First-principles data

D03-ordered triiron aluminide(110), 8.1 Å film / DFT (r2SCAN) / vacuum work function 4.74 eV
Au1 Pd1(100) (P4/nmm), 7.2 Å film / DFT-PBE / vacuum work function 4.98 eV
Al3 Co1 Ni1 Pt1(110) (P4mm), 8.1 Å film / DFT-PBE / vacuum work function 4.86 eV
B20 RuGe(001), 4.9 Å film / hybrid DFT (HSE06) / vacuum work function 5.03 eV
Co2 Ge2 La1(101) (I4/mmm), 11.4 Å film / DFT-PBE / vacuum work function 4.39 eV
yttrium monochloride (R-3m), 2D form, 2 layers / DFT-PBEsol / vacuum work function 4.82 eV
Ge1 Si1 Ti1(110) (F222), 4.2 Å film / DFT-PBEsol / vacuum work function 3.86 eV
Mo1 Ni1, thin film exposing the (110) face, about 11 Å thick ({100} on the underlying cubic axes), with Ag for the outermost Ni / DFT-PBE / vacuum work function 4.68 eV
AuCu4Al5 (Cm), (010) surface, 6.2 Å film / DFT (r2SCAN) / vacuum work function 4.81 eV
B1 C8, 2D form, middle pair / RPBE / vacuum work function 5.29 eV
GST124(10-11) (R-3m), 3.7 Å film / DFT-PBEsol / vacuum work function 4.90 eV
FeCl2 (R-3m), sheet, 2 layers / rev-vdW-DF2 / vacuum work function 5.69 eV
WC-type MoN (P-6m2), (11-20) surface, 10.0 Å film / DFT-PBEsol / vacuum work function 4.36 eV; vs lab value: MoN (phase not stated): work function = 5.33 eV (capacitor top electrode material)
P2 S6 Ti1 V1 (C2), 2D form, 2 layers / DFT (LDA) (remark: doubtful) / vacuum work function 4.41 eV
molybdenum diboride(10-10) (P63/mmc), 10.1 Å film / DFT-PBE / vacuum work function 4.37 eV
2H-WSSe, 2D form, 4 layers / PBE+D3(BJ) (remark: doubtful) / vacuum work function 3.26 eV
In1 N6 Sc5(100) (C2/m), 4.8 Å film / HSE03 / vacuum work function 3.26 eV
C3 Ga3 In1(11-20) (P-6m2), 5.2 Å film / WC / vacuum work function 4.23 eV
Zr3Al (Pm-3m), (111) surface, 10.0 Å film / DFT (r2SCAN) / vacuum work function 4.14 eV
Ca4 O1 P1 Sb1(100) (I4mm), 11.3 Å film / DFT (LDA) / vacuum work function 2.64 eV
Cu1 Pt1 Zr2(110) (P4/mmm), 7.0 Å film / DFT-PBEsol / vacuum work function 3.90 eV
Se4 Sn1 V1 (P2/m), 2D form, 2 layers / DFT (LDA) / vacuum work function 5.64 eV
NiIrGe (P4/nmm), (001) surface, 18.3 Å film / DFT-PBE / vacuum work function 4.85 eV
ThPd (Pnma), (001) surface, 5.8 Å film / DFT-PBEsol / vacuum work function 3.15 eV
Mg1 Sb2 Zr1(11-20) (R-3m), 8.1 Å film / DFT-PBEsol / vacuum work function 4.45 eV
Au1 Pt1 Ti2(110) (P4/mmm), 8.0 Å film / DFT-PBEsol / vacuum work function 4.22 eV
ZrPI (P3m1), sheet, 3 layers / PBE+D3(BJ) (remark: doubtful) / vacuum work function 6.39 eV
tungsten diarsenide(100) (C2/m), 16.0 Å film / DFT (r2SCAN) / vacuum work function 4.73 eV
N3 Ti2 Zr1(010) (Immm), 8.7 Å film / DFT-PBEsol / vacuum work function 2.65 eV
orthorhombic Ag3Sn(100), 4.8 Å film / DFT (LDA) / vacuum work function 4.70 eV
Mn3 Sn1(0001) (P63/mmc), 8.5 Å film / DFT-PBEsol / vacuum work function 4.54 eV
As1 P1 Ta2(010) (Imm2), 6.8 Å film / DFT-PBEsol / vacuum work function 4.78 eV